First-principles data

According to HSE06 hybrid DFT, the complex formed by a Ga-on-Si substitution and a Si vacancy in 4H-SiC in P63mc (hh configuration (hexagonal Si site + hexagonal Si site), total magnetic moment 2 μB for q = -1 and 3 μB for q = -2) (remark: the same atoms are lower as another defect; the spin is unsure; may be a broken-symmetry spin state; the pair isn't bound at some charges; such values missed their lab check) has a lattice relaxation energy in charge state -1, starting from the relaxed structure of charge state -2 of 0.23 eV, a Huang–Rhys factor for lattice relaxation after the charge-state change -2 → -1, evaluated in charge state -1 of 3.4, an effective phonon energy at charge -1, -1/-2 configuration coordinate of 52 meV, a lattice relaxation energy in charge state -2, starting from the relaxed structure of charge state -1 of 0.23 eV, a Huang–Rhys factor for lattice relaxation after the charge-state change -1 → -2, evaluated in charge state -2 of 3.4 and an effective phonon energy at charge -2, -1/-2 configuration coordinate of 52 meV.
At the HSE06 hybrid DFT level, an O vacancy in rutile TiO2 in P42/mnm (N↑ − N↓ equivalent to 1 μB at q = +1 and 2 μB at q = 0) (remark: depends on the cell's size; from an extrapolated curve; such values missed their lab check) shows a lattice relaxation energy in charge state 0, starting from the relaxed structure of charge state +1 of 0.86 eV and a Huang–Rhys factor for lattice relaxation after the charge-state change +1 → 0, evaluated in charge state 0 of 21.
According to DD-r2SCAN, O on N's site next to a vacancy of N in beta-Si3N4 in P63/m (on the N site with 3 Si neighbours at a mean 1.73 Å and the N site with 3 Si neighbours at a mean 1.74 Å, net spin 0 μB at charge 0 and 1 μB at charge -1, in a metastable form at charge 0) (remark: such values missed their lab check) has a lattice relaxation energy in charge state 0, starting from the relaxed structure of charge state -1 of 0.99 eV, a Huang–Rhys factor for lattice relaxation after the charge-state change -1 → 0, evaluated in charge state 0 of 28, an effective phonon energy at charge 0, 0/-1 configuration coordinate of 30 meV, a lattice relaxation energy in charge state -1, starting from the relaxed structure of charge state 0 of 1.33 eV, a Huang–Rhys factor for lattice relaxation after the charge-state change 0 → -1, evaluated in charge state -1 of 34 and an effective phonon energy at charge -1, 0/-1 configuration coordinate of 35 meV.
At the r2SCAN meta-GGA level, Sr on Hf's site in HfO2 in Pca21 (net spin 1 μB at charge +1 and 0 μB at charge 0) (remark: the same atoms are lower as another defect; from an extrapolated curve; such values missed their lab check) shows a lattice relaxation energy in charge state +1, starting from the relaxed structure of charge state 0 of 0.80 eV and a Huang–Rhys factor for lattice relaxation after the charge-state change 0 → +1, evaluated in charge state +1 of 24.
According to r2SCAN with HSE06 band edges, a substitutional Pt dopant in Si (remark: not converged with the cell's size; unreliable, as a larger cell changes the relaxation energy greatly) has a Franck–Condon relaxation energy on electron trapping by the +1 charge state of 0.17 eV.
At the DD-r2SCAN level, a Mg-on-Zr substitution in monoclinic ZrO2 (N↑ − N↓ equivalent to 1 μB at q = -1 and 0 μB at q = -2) (remark: one charge is never the lowest (negative U); from an extrapolated curve; such values missed their lab check) shows a lattice relaxation energy in charge state -1, starting from the relaxed structure of charge state -2 of 1.32 eV and a Huang–Rhys factor for lattice relaxation after the charge-state change -2 → -1, evaluated in charge state -1 of 31.
According to DD-r2SCAN, a Ti-on-Ga substitution in CuAu-I ordered InGaAs2 in P-4m2 (N↑ − N↓ equivalent to 0 μB at q = +1 and 1 μB at q = 0) (remark: such values missed their lab check) has a lattice relaxation energy in charge state +1, starting from the relaxed structure of charge state 0 of 0.14 eV, a Huang–Rhys factor for lattice relaxation after the charge-state change 0 → +1, evaluated in charge state +1 of 6.5, an effective phonon energy at charge +1, +1/0 configuration coordinate of 21 meV, a lattice relaxation energy in charge state 0, starting from the relaxed structure of charge state +1 of 0.14 eV, a Huang–Rhys factor for lattice relaxation after the charge-state change +1 → 0, evaluated in charge state 0 of 6.6 and an effective phonon energy at charge 0, +1/0 configuration coordinate of 20 meV.
At the HISS level, an Os-on-Al substitution in Al1 N1 (N↑ − N↓ equivalent to 1 μB at q = 0 and 2 μB at q = -1) (remark: such values missed their lab check) shows a lattice relaxation energy in charge state 0, starting from the relaxed structure of charge state -1 of 0.76 eV, a Huang–Rhys factor for lattice relaxation after the charge-state change -1 → 0, evaluated in charge state 0 of 12, an effective phonon energy at charge 0, 0/-1 configuration coordinate of 56 meV, a lattice relaxation energy in charge state -1, starting from the relaxed structure of charge state 0 of 0.76 eV, a Huang–Rhys factor for lattice relaxation after the charge-state change 0 → -1, evaluated in charge state -1 of 12 and an effective phonon energy at charge -1, 0/-1 configuration coordinate of 54 meV.
At the HISS level, a substitutional Pt dopant in C in Fd-3m (total magnetic moment 2 μB for q = 0 and 3 μB for q = -1, metastable configuration at q = 0) (remark: such values missed their lab check) shows a lattice relaxation energy in charge state 0, starting from the relaxed structure of charge state -1 of 0.23 eV, a Huang–Rhys factor for lattice relaxation after the charge-state change -1 → 0, evaluated in charge state 0 of 6.1, an effective phonon energy at charge 0, 0/-1 configuration coordinate of 38 meV, a lattice relaxation energy in charge state -1, starting from the relaxed structure of charge state 0 of 0.21 eV, a Huang–Rhys factor for lattice relaxation after the charge-state change 0 → -1, evaluated in charge state -1 of 6.0 and an effective phonon energy at charge -1, 0/-1 configuration coordinate of 36 meV.
According to HISS, C on O's site in wurtzite ZnO in P63mc (net spin 2 μB at charge 0 and 1 μB at charge -1) (remark: such values missed their lab check) has a lattice relaxation energy in charge state 0, starting from the relaxed structure of charge state -1 of 0.84 eV, a Huang–Rhys factor for lattice relaxation after the charge-state change -1 → 0, evaluated in charge state 0 of 29, an effective phonon energy at charge 0, 0/-1 configuration coordinate of 25 meV, a lattice relaxation energy in charge state -1, starting from the relaxed structure of charge state 0 of 0.85 eV, a Huang–Rhys factor for lattice relaxation after the charge-state change 0 → -1, evaluated in charge state -1 of 28 and an effective phonon energy at charge -1, 0/-1 configuration coordinate of 26 meV.
At the HISS level, a Mo-on-Ga substitution in beta-Ga2O3 (Ga site in a shell of 6 O, mean radius 2.00 Å, charge states +3 and +2 with net moments of 0 μB and 1 μB respectively, the +3 state being metastable) (remark: such values missed their lab check) shows a lattice relaxation energy in charge state +3, starting from the relaxed structure of charge state +2 of 1.19 eV, a Huang–Rhys factor for lattice relaxation after the charge-state change +2 → +3, evaluated in charge state +3 of 32, an effective phonon energy at charge +3, +3/+2 configuration coordinate of 32 meV, a lattice relaxation energy in charge state +2, starting from the relaxed structure of charge state +3 of 1.27 eV, a Huang–Rhys factor for lattice relaxation after the charge-state change +3 → +2, evaluated in charge state +2 of 34 and an effective phonon energy at charge +2, +3/+2 configuration coordinate of 32 meV.
According to r2SCAN meta-GGA, an Al vacancy in Al1 As1 (N↑ − N↓ equivalent to 2 μB at q = -1 and 1 μB at q = -2) (remark: the spin is unsure; such values missed their lab check) has a lattice relaxation energy in charge state -1, starting from the relaxed structure of charge state -2 of 0.17 eV, a Huang–Rhys factor for lattice relaxation after the charge-state change -2 → -1, evaluated in charge state -1 of 11, an effective phonon energy at charge -1, -1/-2 configuration coordinate of 14 meV, a lattice relaxation energy in charge state -2, starting from the relaxed structure of charge state -1 of 0.20 eV, a Huang–Rhys factor for lattice relaxation after the charge-state change -1 → -2, evaluated in charge state -2 of 12 and an effective phonon energy at charge -2, -1/-2 configuration coordinate of 15 meV.
At the DD-r2SCAN level, interstitial O in Mg1 O1 (N↑ − N↓ equivalent to 0 μB at q = 0 and 1 μB at q = -1) (remark: a lower electronic state was found; one charge is never the lowest (negative U); from an extrapolated curve; such values missed their lab check) shows a lattice relaxation energy in charge state -1, starting from the relaxed structure of charge state 0 of 4.44 eV and a Huang–Rhys factor for lattice relaxation after the charge-state change 0 → -1, evaluated in charge state -1 of 57.
According to DD-r2SCAN, a B vacancy in hexagonal BN (N↑ − N↓ equivalent to 2 μB at q = -1 and 1 μB at q = -2) (remark: such values missed their lab check) has a lattice relaxation energy in charge state -1, starting from the relaxed structure of charge state -2 of 1.49 eV and a lattice relaxation energy in charge state -2, starting from the relaxed structure of charge state -1 of 0.82 eV.
According to DD-r2SCAN, the complex formed by a substitutional Al dopant and a substitutional S dopant in Ge (N↑ − N↓ equivalent to 0 μB at q = +1 and 1 μB at q = 0) (remark: depends on the cell's size; such values missed their lab check) has a lattice relaxation energy in charge state +1, starting from the relaxed structure of charge state 0 of 0.04 eV, a Huang–Rhys factor for lattice relaxation after the charge-state change 0 → +1, evaluated in charge state +1 of 2.9, an effective phonon energy at charge +1, +1/0 configuration coordinate of 15 meV, a lattice relaxation energy in charge state 0, starting from the relaxed structure of charge state +1 of 0.04 eV, a Huang–Rhys factor for lattice relaxation after the charge-state change +1 → 0, evaluated in charge state 0 of 2.6 and an effective phonon energy at charge 0, +1/0 configuration coordinate of 13 meV.
According to HSE06 hybrid DFT, a P-on-Si substitution in sinoite (Si2N2O) (total magnetic moment 1 μB for q = -2 and 0 μB for q = -3, metastable configuration at q = -2) (remark: it has rearranged away from the named sites; one charge is never the lowest (negative U); such values missed their lab check) has a lattice relaxation energy in charge state -2, starting from the relaxed structure of charge state -3 of 1.13 eV, a Huang–Rhys factor for lattice relaxation after the charge-state change -3 → -2, evaluated in charge state -2 of 28, an effective phonon energy at charge -2, -2/-3 configuration coordinate of 34 meV, a lattice relaxation energy in charge state -3, starting from the relaxed structure of charge state -2 of 1.13 eV, a Huang–Rhys factor for lattice relaxation after the charge-state change -2 → -3, evaluated in charge state -3 of 27 and an effective phonon energy at charge -3, -2/-3 configuration coordinate of 36 meV.
According to r2SCAN meta-GGA, a Mg-on-Sn substitution in rutile SnO2 in P42/mnm (N↑ − N↓ equivalent to 3 μB at q = +1 and 2 μB at q = 0) (remark: the same atoms are lower as another defect; the spin is unsure; a lower electronic state was found; one charge would lose its carrier to a band; from an extrapolated curve; such values missed their lab check) has a lattice relaxation energy in charge state 0, starting from the relaxed structure of charge state +1 of 0.37 eV and a Huang–Rhys factor for lattice relaxation after the charge-state change +1 → 0, evaluated in charge state 0 of 9.2.
According to r2SCAN meta-GGA, an O vacancy in alpha-SnO (N↑ − N↓ equivalent to 0 μB at q = +2 and 1 μB at q = +1) (remark: one charge is never the lowest (negative U); from an extrapolated curve; such values missed their lab check) has a lattice relaxation energy in charge state +1, starting from the relaxed structure of charge state +2 of 0.54 eV and a Huang–Rhys factor for lattice relaxation after the charge-state change +2 → +1, evaluated in charge state +1 of 28.
According to r2SCAN meta-GGA, an Ag-on-Cd substitution in Cd1 Te1 (N↑ − N↓ equivalent to 1 μB at q = 0 and 0 μB at q = -1) (remark: depends on the cell's size; such values missed their lab check) has a lattice relaxation energy in charge state 0, starting from the relaxed structure of charge state -1 of 0.05 eV, a Huang–Rhys factor for lattice relaxation after the charge-state change -1 → 0, evaluated in charge state 0 of 3.9, an effective phonon energy at charge 0, 0/-1 configuration coordinate of 7 meV, a lattice relaxation energy in charge state -1, starting from the relaxed structure of charge state 0 of 0.06 eV, a Huang–Rhys factor for lattice relaxation after the charge-state change 0 → -1, evaluated in charge state -1 of 4.3 and an effective phonon energy at charge -1, 0/-1 configuration coordinate of 8 meV.
At the HSE06 hybrid DFT level, C on O's site in HfZrO4 in Pc (on the O site with 2 Hf + 2 Zr neighbours at a mean 2.19 Å, net spin 1 μB at charge +5 and 0 μB at charge +4) (remark: it has rearranged away from the named sites; one charge is never the lowest (negative U); an unsure charge correction; a lower structure may be missing; such values missed their lab check) shows a lattice relaxation energy in charge state +5, starting from the relaxed structure of charge state +4 of 1.53 eV, a Huang–Rhys factor for lattice relaxation after the charge-state change +4 → +5, evaluated in charge state +5 of 33, an effective phonon energy at charge +5, +5/+4 configuration coordinate of 42 meV, a lattice relaxation energy in charge state +4, starting from the relaxed structure of charge state +5 of 1.59 eV, a Huang–Rhys factor for lattice relaxation after the charge-state change +5 → +4, evaluated in charge state +4 of 31 and an effective phonon energy at charge +4, +5/+4 configuration coordinate of 47 meV.
According to r2SCAN meta-GGA, Co on Al's site in alpha-Al2O3 in R-3c (net spin 3 μB at charge -1 and 2 μB at charge -2) (remark: such values missed their lab check) has a lattice relaxation energy in charge state -1, starting from the relaxed structure of charge state -2 of 1.10 eV, a Huang–Rhys factor for lattice relaxation after the charge-state change -2 → -1, evaluated in charge state -1 of 13, an effective phonon energy at charge -1, -1/-2 configuration coordinate of 72 meV, a lattice relaxation energy in charge state -2, starting from the relaxed structure of charge state -1 of 1.05 eV, a Huang–Rhys factor for lattice relaxation after the charge-state change -1 → -2, evaluated in charge state -2 of 13 and an effective phonon energy at charge -2, -1/-2 configuration coordinate of 69 meV.
According to DD-RSH-CAM, Fe on Mo's site in 2H-MoSe2 in P63/mmc (remark: unreliable, as a larger cell changes the relaxation energy greatly; this method missed its lab check on levels) has a Franck–Condon relaxation energy on electron trapping by the 0 charge state of 0.03 eV.
At the DD-r2SCAN level, Ge on Si's site next to Sn on Si's site in α-quartz SiO2 in P3221 (net spin 0 μB at charge 0 and 1 μB at charge -1) (remark: the same atoms are lower as another defect; such values missed their lab check) shows a lattice relaxation energy in charge state 0, starting from the relaxed structure of charge state -1 of 2.30 eV and a lattice relaxation energy in charge state -1, starting from the relaxed structure of charge state 0 of 1.83 eV.
At the r2SCAN meta-GGA level, a Nb-on-Ga substitution in Ga1 P1 (N↑ − N↓ equivalent to 2 μB at q = 0 and 1 μB at q = -1) (remark: the spin is unsure; such values missed their lab check) shows a lattice relaxation energy in charge state 0, starting from the relaxed structure of charge state -1 of 0.08 eV, a Huang–Rhys factor for lattice relaxation after the charge-state change -1 → 0, evaluated in charge state 0 of 2.8, an effective phonon energy at charge 0, 0/-1 configuration coordinate of 23 meV, a lattice relaxation energy in charge state -1, starting from the relaxed structure of charge state 0 of 0.07 eV, a Huang–Rhys factor for lattice relaxation after the charge-state change 0 → -1, evaluated in charge state -1 of 2.7 and an effective phonon energy at charge -1, 0/-1 configuration coordinate of 22 meV.